In2AlGaN4 in Cm, -0.5% biaxial strain in the (100) plane by GFN1-xTB (tight binding) => volume per atom 14.7 Å³ per atom